Computed values

When a short-circuited Mo(110)/Hf$_{0.5}$Zr$_{0.5}$O$_2$(001)/Mo(110) capacitor with a polar Pca2_1 film (8 cation planes thick, ordered alloy, bcc Mo strained to fit the film, single domain, polarization counted from cubic fluorite, with Si in place of all the outermost cations at its top interface, polarized toward the top interface, at the interface that the polarization points toward) is calculated with r2SCAN+rVV10 (remark: not checked against measurements; an interface reacted; the film reconstructed here), the surface density of contacts between the film's O and the electrode's Mo is 17.7 per nm², the shortest O(film)–Mo(electrode) distance is 1.99 Å, the mean interfacial bond length between film O and electrode Mo is 2.17 Å, the surface density of contacts between the film's Si and the electrode's Mo is 16.4 per nm², the shortest Si(film)–Mo(electrode) distance is 2.39 Å and the mean interfacial bond length between film Si and electrode Mo is 2.77 Å.
When a short-circuited Mo(110)/HfO$_2$(001)/Mo(110) capacitor with a polar Pca2_1 film (4 cation planes thick, bcc Mo strained to fit the film, abrupt single-domain model, polarization counted from cubic fluorite, at the interface that the polarization points toward) is calculated with r2SCAN+rVV10 (remark: not checked against measurements), the surface density of contacts between the film's O and the electrode's Mo is 8.9 per nm², the shortest O(film)–Mo(electrode) distance is 2.06 Å, the mean interfacial bond length between film O and electrode Mo is 2.14 Å, the surface density of contacts between the film's Hf and the electrode's Mo is 28.0 per nm², the shortest Hf(film)–Mo(electrode) distance is 2.82 Å and the mean interfacial bond length between film Hf and electrode Mo is 3.22 Å.
We ran r2SCAN+rVV10 on a shorted MIM capacitor with a monoclinic (P21/c) ZrO$_2$(001) dielectric and Mo(110) electrodes (8 cation planes thick, clamped to the polar phase's lattice, twofold axis a along the polar phase's long axis, bcc Mo strained to fit the film, abrupt single-domain model, at the wider of its two interfaces) (remark: not checked against measurements; the film reconstructed here) and found that its surface density of contacts between the film's O and the electrode's Mo is 12.5 per nm², its shortest O(film)–Mo(electrode) distance is 2.07 Å, its mean interfacial bond length between film O and electrode Mo is 2.19 Å, its surface density of contacts between the film's Zr and the electrode's Mo is 22.5 per nm², its shortest Zr(film)–Mo(electrode) distance is 2.82 Å and its mean interfacial bond length between film Zr and electrode Mo is 3.30 Å.
We ran r2SCAN+rVV10 on a shorted capacitor of polar (Pca21) ZrO2 (001) between Mo-ended MoN(0001) electrodes (8 cation planes thick, NiAs-type MoN strained to fit the film, abrupt single-domain model, polarization counted from cubic fluorite, at the interface that the polarization points away from) (remark: not checked against measurements; the electrode is strained by up to 7.6%) and found that its surface density of contacts between the film's O and the electrode's Mo is 22.5 per nm², its shortest O(film)–Mo(electrode) distance is 2.15 Å, its mean interfacial bond length between film O and electrode Mo is 2.20 Å, its surface density of contacts between the film's Zr and the electrode's Mo is 22.5 per nm², its shortest Zr(film)–Mo(electrode) distance is 2.96 Å and its mean interfacial bond length between film Zr and electrode Mo is 3.44 Å.
When a P4mm PbZr$_{0.5}$Ti$_{0.5}$O$_3$(001) ferroelectric capacitor with MoO$_2$-terminated SrMoO$_3$(001) top and bottom electrodes in short circuit (17 cation planes thick, ending in PbO, ordered alloy, cubic perovskite SrMoO3 strained to fit the film, abrupt single-domain model, at the interface that the polarization points toward) is calculated with r2SCAN+rVV10 (remark: not checked against measurements), the surface density of contacts between the film's O and the electrode's Mo is 6.3 per nm², the shortest O(film)–Mo(electrode) distance is 2.09 Å, the mean interfacial bond length between film O and electrode Mo is 2.12 Å, the surface density of contacts between the film's Pb and the electrode's Mo is 25.2 per nm², the shortest Pb(film)–Mo(electrode) distance is 3.32 Å and the mean interfacial bond length between film Pb and electrode Mo is 3.33 Å.